First-principles data

formula; space group; case; functional; remark; result; measured
In-Ga-O in the amorphous phase (In:Ga at. ratio 2:1); -; "O atom (bonded to 4 In; 3.88 Å from the defect) at interstitial H (charge +1; as a hydroxyl; nearest metals Ga at 2.3 Å, In at 2.4 Å, Ga at 2.6 Å, In at 3.0 Å and In at 3.4 Å)"; LAK on r²SCAN geometries; "such values missed their lab check; a learned potential made the glass"; ¹⁷O NMR quadrupolar coupling parameter C_Q 2.15 MHz; -
C-type Y₂O₃; -; complex formed by the H interstitial and a Ge dopant on an Y site, charge +1, spin 1/2, on the Y site with 6 O at a mean 2.28 Å, about C1 symmetry, nucleus: Y with 6 O at 2.22 to 2.33 Å, 3.71 Å from the atom with the most spin; r²SCAN on HSE06 geometries; this charge is never the stable one; spin density integrated over the atom's Voronoi cell 0.008 electrons; -
alpha-Ge; -; substitutional Ag atom, ground-state configuration in each charge state; DD-r²SCAN; "the spin is unsure; one charge would lose its carrier to a band"; "trap level E_t − E_v (0/+1) -0.03 eV; rate of change with pressure of E_T − E_V for the (+1/0) level 4 meV/GPa; shift per unit pressure of the (+1/0) trap depth measured from the conduction band edge, E_C − E_T 44 meV/GPa"; Ge (Fd-3m): defect level above the valence band 0.035 eV (for Ag, donor, +/0, substitutional, DLTS)
GeS₂ in the amorphous state; -; one triplet O2 molecule, saddle-point configuration at one amorphous cell's bottleneck, nearest atom 2.62 Å from the bottleneck center in the gas-free matrix, minimum penetrant–matrix distance O–S 2.84 Å; r²SCAN+rVV10; "a learned potential made the glass; the search can miss sites where the gas takes an electron or reacts; the top is approximate, as no saddle converged"; "atoms-in-molecules (AIM) net molecular charge -0.08 e; proportion of the isolated molecule's spin that remains localised on it 0.98; intramolecular bond distance 1.230 angstrom; largest atomic displacement u_max (glass atoms only) 0.61 angstrom; strain energy stored in the glass 0.17 eV"; -
amorphous InGaZnO4 of low density (5.53 g/cm³); -; "O atom (bonded to 1 Ga and 2 Zn; 3.45 Å from the defect) at an O vacancy (charge +2; the missing O was bonded to 1 In, 1 Ga and 2 Zn; nearest metals Zn at 1.5 Å, Ga at 2.3 Å, In at 2.4 Å, Ga at 3.2 Å and Zn at 3.3 Å)"; r2SCAN meta-GGA; "not checked against measurements; a learned potential made the glass; without the cell's charged background, about 0.2 eV higher per unit of positive charge; with the core hole its sign may differ"; "O 1s BE shift (initial state only) vs. mean O BE of the defect-free film -0.27 eV; defect-induced initial-state shift in the O 1s binding energy of the same atom 0.29 eV"; -
a shorted capacitor of tetragonal (P4mm) PbTiO3 (001) between RuO2-ended SrRuO3(001) electrodes; -; 17 cation planes thick, ending in PbO, cubic perovskite SrRuO3 strained to fit the film, abrupt single-domain model, with Ca in place of all the outermost cations at its top interface; RPBE on r²SCAN+rVV10 geometries; "not checked against measurements; sensitive to spin; a band edge is near the Fermi level in r2SCAN+rVV10, so carriers may spill into the film; such voltages were far off in lab checks, mostly with the wrong sign"; (φ_n^top − φ_n^bottom)/e at zero displacement field 0.07 V; -
gas-phase proton-transfer reaction Ta(OH)₂Br₃ + H₂O → Ta(OH)₃Br₂ + HBr; -; -; PW6B95-D3(BJ)//ωB97X-D3(BJ); the same calculation in ωB97M-V missed its lab check on transition metals' reaction enthalpies; ΔH_r(T = 298 K) 3.9 kJ mol⁻¹; -
wurtzite CdS; P63mc; K on Cd's site; r²SCAN+rVV10; -; "nearest-neighbour K–S distance, charge state +1 2.85 angstrom; potassium displacement from the lattice site in the +1 charge state 1.93 angstrom; nearest-neighbour K–S distance, charge state 0 2.86 angstrom; potassium displacement from the lattice site in the 0 charge state 0.53 angstrom"; -